{"formula": "low-density amorphous structure of InGaZnO4 at 5.53 grams per cubic centimetre", "case": "Zn atom (bonded to 4 O; 2.72 Å from the defect) at interstitial H (charge -1; as H on metal; nearest metals Zn at 1.8 Å, In at 1.9 Å, Ga at 2.6 Å, Zn at 2.7 Å and Ga at 3.4 Å)", "xc": "r2SCAN meta-GGA", "remark": "such values missed their lab check; a learned potential made the glass; usually not the lowest form at this charge", "⁶⁷Zn NMR quadrupolar coupling parameter C_Q [MHz]": -12.4, "electric field gradient asymmetry parameter": 0.27}
{"formula": "a-In–Ga–Zn–O with cation ratio In:Ga:Zn = 1:3:6", "case": "Zn atom (bonded to 5 O at 1.93 to 2.20 Å), defect-free, melt-quenched sample 1", "xc": "HSE06 on r²SCAN geometries", "remark": "such values missed their lab check; a learned potential made the glass", "⁶⁷Zn NMR quadrupolar coupling parameter C_Q [MHz]": -12.4}
{"formula": "a-In–Ga–Zn–O with cation ratio In:Ga:Zn = 3:1:2", "case": "Zn atom (bonded to 3 O at 1.86 to 1.96 Å), defect-free, melt-quenched sample 7", "xc": "r²SCAN with semicore states", "remark": "such values missed their lab check; a learned potential made the glass", "⁶⁷Zn NMR quadrupolar coupling parameter C_Q [MHz]": 50.5}
{"formula": "amorphous In-Ga-Zn oxide (In:Ga:Zn = 1:3:2)", "case": "Zn atom (bonded to 4 O; 3.99 Å from the defect) at interstitial H (charge -1; as a hydroxyl; nearest metals Ga at 2.4 Å, Ga at 2.5 Å, Zn at 2.6 Å, Zn at 2.7 Å and In at 2.8 Å)", "xc": "r2SCAN meta-GGA", "remark": "such values missed their lab check; a learned potential made the glass; metals trap two of the electrons, and in HSE06 such forms are almost never as stable as charge +1", "⁶⁷Zn NMR quadrupolar coupling parameter C_Q [MHz]": 23.5, "electric field gradient asymmetry parameter": 0.47}
{"formula": "amorphous oxide of Ga and Zn in the atomic ratio 1:2", "case": "Zn atom (bonded to 4 O; 3.54 Å from the defect) at interstitial H (charge +1; as a hydroxyl; nearest metals Zn at 2.3 Å, Ga at 2.4 Å, Ga at 2.8 Å, Zn at 3.0 Å and Zn at 3.1 Å)", "xc": "HSE06 on r²SCAN geometries", "remark": "such values missed their lab check; a learned potential made the glass; includes a lasting rearrangement of the glass", "⁶⁷Zn NMR quadrupolar coupling parameter C_Q [MHz]": -5.1}
{"formula": "amorphous oxide of In and Zn in the atomic ratio 2:1", "case": "Zn atom (bonded to 4 O at 1.93 to 2.09 Å), defect-free, melt-quenched sample 1", "xc": "LAK on r²SCAN geometries", "remark": "such values missed their lab check; a learned potential made the glass", "⁶⁷Zn NMR quadrupolar coupling parameter C_Q [MHz]": -21.8}
{"formula": "a-In–Ga–Zn–O with cation ratio In:Ga:Zn = 4:2:3", "case": "Zn atom (bonded to 5 O; 3.91 Å from the defect) at an O vacancy holding one H (charge -1; as H on metal; the missing O was bonded to 3 In; nearest metals In at 1.7 Å, In at 2.1 Å, In at 2.3 Å, Ga at 3.0 Å and Zn at 3.1 Å)", "xc": "HSE06 on r²SCAN geometries", "remark": "such values missed their lab check; a learned potential made the glass; it may ionize in a larger cell; metals trap two of the electrons, and in HSE06 such forms are almost never as stable as charge +1", "⁶⁷Zn NMR quadrupolar coupling parameter C_Q [MHz]": -16.3}
{"formula": "amorphous oxide of In and Zn in the atomic ratio 1:3", "case": "Zn atom (bonded to 3 O; to 4 O without the defect; 1.76 Å from the defect) at an O vacancy (charge 0; the missing O was bonded to 1 In and 3 Zn; nearest metals Zn at 1.7 Å, Zn at 1.8 Å, In at 2.0 Å, Zn at 2.4 Å and In at 3.3 Å)", "xc": "r2SCAN meta-GGA", "remark": "such values missed their lab check; a learned potential made the glass", "⁶⁷Zn NMR quadrupolar coupling parameter C_Q [MHz]": 12.2, "electric field gradient asymmetry parameter": 0.26}
{"formula": "amorphous In-Ga-Zn oxide (In:Ga:Zn = 2:1:3)", "case": "Zn atom (bonded to 4 O; 3.04 Å from the defect) at interstitial H (charge -1; as H on metal; nearest metals Zn at 1.7 Å, In at 2.0 Å, Zn at 3.0 Å, In at 3.0 Å and Zn at 3.5 Å)", "xc": "HSE06 on r²SCAN geometries", "remark": "such values missed their lab check; a learned potential made the glass; usually not the lowest form at this charge", "⁶⁷Zn NMR quadrupolar coupling parameter C_Q [MHz]": -35.3}
{"formula": "amorphous In-Ga-Zn oxide (In:Ga:Zn = 1:1:2)", "case": "Zn atom (bonded to 4 O; 3.26 Å from the defect) at interstitial H (charge -1; as H on metal; nearest metals In at 1.8 Å, In at 1.9 Å, Zn at 2.2 Å, Zn at 2.9 Å and Zn at 3.2 Å)", "xc": "r2SCAN meta-GGA", "remark": "such values missed their lab check; a learned potential made the glass; usually not the lowest form at this charge; includes a lasting rearrangement of the glass", "⁶⁷Zn NMR quadrupolar coupling parameter C_Q [MHz]": 20.0, "electric field gradient asymmetry parameter": 0.65}
{"formula": "a-In–Ga–Zn–O with cation ratio In:Ga:Zn = 2:1:2", "case": "Zn atom (bonded to 5 O at 1.96 to 2.24 Å), defect-free, melt-quenched sample 2", "xc": "LAK on r²SCAN geometries", "remark": "such values missed their lab check; a learned potential made the glass", "⁶⁷Zn NMR quadrupolar coupling parameter C_Q [MHz]": -21.5}
{"formula": "a-In–Ga–Zn–O with cation ratio In:Ga:Zn = 1:1:4", "case": "Zn atom (bonded to 4 O at 1.94 to 2.11 Å), defect-free, melt-quenched sample 4", "xc": "r2SCAN meta-GGA", "remark": "such values missed their lab check; a learned potential made the glass", "⁶⁷Zn NMR quadrupolar coupling parameter C_Q [MHz]": 19.6, "electric field gradient asymmetry parameter": 0.29}
{"formula": "amorphous oxide of In and Zn in the atomic ratio 1:1", "case": "Zn atom (bonded to 4 O; 2.28 Å from the defect) at an O vacancy (charge +2; the missing O was bonded to 1 In and 3 Zn; nearest metals Zn at 2.3 Å, Zn at 2.3 Å, Zn at 2.5 Å, In at 2.5 Å and Zn at 3.0 Å)", "xc": "LAK on r²SCAN geometries", "remark": "such values missed their lab check; a learned potential made the glass; the sign means little, as η is near 1", "⁶⁷Zn NMR quadrupolar coupling parameter C_Q [MHz]": -18.9}
{"formula": "amorphous oxide of Ga and Zn in the atomic ratio 1:5", "case": "Zn atom (bonded to 4 O at 1.91 to 2.04 Å), defect-free, melt-quenched sample 2", "xc": "r2SCAN meta-GGA", "remark": "such values missed their lab check; a learned potential made the glass", "⁶⁷Zn NMR quadrupolar coupling parameter C_Q [MHz]": 23.4, "electric field gradient asymmetry parameter": 0.27}
{"formula": "amorphous oxide of In and Zn in the atomic ratio 1:5", "case": "Zn atom (bonded to 4 O at 1.91 to 2.07 Å), defect-free, melt-quenched sample 2", "xc": "r2SCAN meta-GGA", "remark": "such values missed their lab check; a learned potential made the glass", "⁶⁷Zn NMR quadrupolar coupling parameter C_Q [MHz]": 24.7, "electric field gradient asymmetry parameter": 0.66}
{"formula": "a-In–Ga–Zn–O with cation ratio In:Ga:Zn = 1:2:1", "case": "Zn atom (neighbours O at 1.92, 1.96 and 1.99 Å; H at 1.69 Å; nearest metal Ga at 2.91 Å; 1.69 Å from the defect) at an O vacancy holding one H (charge -1; as H on metal; the missing O was bonded to 1 Ga and 3 Zn; nearest metals Zn at 1.7 Å, Zn at 1.8 Å, Zn at 2.3 Å, Ga at 2.8 Å and In at 3.5 Å)", "xc": "HSE06 on r²SCAN geometries", "remark": "such values missed their lab check; a learned potential made the glass; metals trap two of the electrons, and in HSE06 such forms are almost never as stable as charge +1", "⁶⁷Zn NMR quadrupolar coupling parameter C_Q [MHz]": 19.1, "electric field gradient asymmetry parameter": 0.71}